formula, symmetry, functional, Fe-site bond length averaged over the 4 nearest neighbours [angstrom]
Li4CuFeO4, P2/m, DFT-PBE, 1.915
MgFeSe2, "Cm, no. 8", DFT-PBE, 2.483
FeZnSSe, Cm, DFT-PBE, 2.369